Computed values

Q: What does HSE06 on r2SCAN+rVV10 geometries give for Si-doped, O-deficient polar orthorhombic Pca2_1 Hf0.5Zr0.5O2 with Si on 3.12% of cation sites and uncompensated vacancies on 1.56% of O sites (zero stress, single Zr16Hf15SiO63 SQS, homogeneous polarization switching via Pbcm, O ions crossing the cation planes) (remark: not checked against measurements)?
A: The energy barrier to polarisation reversal, ΔE_b is 181.8 meV per formula unit.

Task: estimate the HSE06 result for the H_i–V_Ge complex in rutile GeO2 (most favourable atomic arrangement for each defect charge) (remark: the supercell may bias an open shell's anisotropy; not checked against measurements).
Answer: CTL (-2/-3) referenced to the valence band edge, cell volume changed hydrostatically by -1.5% 1.775 eV, CTL (-2/-3) referenced to the valence band edge, cell volume changed hydrostatically by +1.5% 1.706 eV, Fermi level above E_V at which the stable charge state changes between -2 and -3, with -2% biaxial strain in the (001) plane 1.806 eV, Fermi level above E_V at which the stable charge state changes between -2 and -3, with +2% biaxial strain in the (001) plane 1.680 eV, (-2/-3) charge transition level above the VBM at -1% strain under uniaxial stress along [100], most favorable defect orientation 1.763 eV and (-2/-3) charge transition level above the VBM at +1% strain under uniaxial stress along [100], most favorable defect orientation 1.745 eV

Q: What does r2SCAN+rVV10 give for a single molybdenum adatom at an A-type step, with its square microfacet, on Cu(111) (remark: this method missed its lab check on barriers; the adatom is metastable, as it's lower once it enters or rearranges the surface)?
A: The terrace hopping barrier, upper terrace is 0.045 eV, the ledge diffusion barrier, hopping at the foot of the step is 0.241 eV, the E_a for step descent by hopping (initial state at the upper step edge) is 0.632 eV, the step-edge (Ehrlich–Schwoebel) barrier for interlayer hopping, descent saddle minus terrace saddle is 0.632 eV, the activation energy for step descent via the exchange mechanism, starting at the upper edge is 0.363 eV and the Ehrlich–Schwöbel barrier via atomic exchange (saddle-point energy at the step minus that on the terrace) is 0.363 eV.

Task: estimate the r²SCAN result for a Ga atom (bonded to 4 O; to 5 O without the defect; 2.41 Å from the defect) at an O vacancy holding one H (charge +1; as H on metal; the missing O was bonded to 2 Ga and 2 Zn; nearest metals Ga at 1.9 Å, Zn at 2.0 Å, Zn at 2.3 Å, Ga at 2.4 Å and Ga at 3.2 Å) in amorphous Ga-Zn oxide (Ga:Zn = 5:1) (remark: such values missed their lab check; a learned potential made the glass).
Answer: NQCC C_Q for Ga-71 27.0 MHz and quadrupolar asymmetry parameter η_Q 0.39

Task: estimate the a collision-limit estimate on PBE0-D3(BJ) with Lindemann falloff result for the gas-phase reaction MoCp2Cl2 → MoCpCl2 + Cp (remark: not checked against measurements; the products need a change of spin).
Answer: log k upper limit (base 10, k in s⁻¹) at 300 °C and 100 Pa N2 0.2

Task: estimate the LDA result for perovskite SrTiO3 with 1 Zr for Ti in 4 formula units ((001) film at -3% biaxial strain, space group P4) (remark: not checked against measurements; for one orientation of the dopants).
Answer: deformation energy vs. the unstressed lattice 66.9 meV per formula unit and average biaxial stress (+ tensile, − compressive) -8.0 GPa

Task: estimate the optB88-vdW//r2SCAN+rVV10 result for the reaction MoO2Br2 → MoO2Br* + Br* on a-Ta2O5 slab with 4.7 surface OH per nm² (supercell area of 1.27 nm²) (remark: r2SCAN+rVV10 missed its lab check on barriers; a higher saddle may lie on the way; includes a surface proton's move; one patch of a glass that a learned potential made; other bonds change too; the saddle may be that of another motion; the slab has a lower form).
Answer: energy barrier with respect to the adsorbed state 0.05 eV

Task: estimate the r2SCAN+rVV10 on rev-vdW-DF2 geometries result for an ordered monolayer of the silanetriol C4H12O3Si (O-H* + R-Si(OH)3 → O-Si(OH)2R* + H2O, R = butyl) on α-cristobalite SiO2(101) with 4.9 single silanols per nm² (4.9 molecules per nm², 2 per cell) (remark: this kind of calculation missed its lab check; such changes were mostly too negative; the silanes aren't cross-linked).
Answer: ΔΦ (vacuum level shift, no band bending) -0.13 eV

Q: What does r2SCAN on HSE06 geometries give for Fe_Hf in monoclinic HfO2 (+2 charge state, S = 3, near-C1 symmetry) (remark: a lower, rearranged state exists)?
A: The total net spin on iron atoms is 3.44 electrons, the total net spin on hafnium atoms is -0.03 electrons and the total net spin on oxygen atoms is 2.60 electrons.

Q: What does r²SCAN give for an O atom (bonded to 2 In and 1 Ga; 2.80 Å from the defect) at interstitial H (charge +1; as a hydroxyl; nearest metals Zn at 2.4 Å, In at 2.6 Å, Zn at 2.6 Å, Zn at 2.8 Å and In at 2.9 Å) in InGaZnO4 in a low-density amorphous state at 5.24 g/cm³ (remark: such values missed their lab check; a learned potential made the glass)?
A: The ¹⁷O NMR quadrupolar coupling parameter C_Q is 5.54 MHz and the quadrupolar asymmetry parameter η_Q is 0.44.

Task: estimate the HSE06 on r2SCAN geometries result for an extra Mo atom in amorphous silicon oxycarbide with 9% C and no H (Fermi level at mid-gap) (remark: not checked against measurements; the glass is a bond-switching model; no lower charge was tried).
Answer: most stable charge state 0.00 e

Task: estimate the HSE06 (partly with r2SCAN force constants) + T-matrix and Boltzmann transport result for Cr_i in zinc-blende BP [F-43m, #216] (neutral point defects, number density 1·10²⁰ cm⁻³) (remark: the same calculation in r2SCAN missed its lab check; from a small supercell, whose images affect the defect strongly).
Answer: mean phonon-defect scattering rate at 1.5 THz (force-constant perturbation only) 0.033 ns⁻¹, mean phonon-defect scattering rate at 2 THz (force-constant perturbation only) 0.11 ns⁻¹, mean phonon-defect scattering rate at 3 THz (force-constant perturbation only) 0.62 ns⁻¹, mean phonon-defect scattering rate at 4 THz (force-constant perturbation only) 2.5 ns⁻¹, mean phonon-defect scattering rate at 6 THz (force-constant perturbation only) 48 ns⁻¹ and mean phonon-defect scattering rate at 8 THz (force-constant perturbation only) 160 ns⁻¹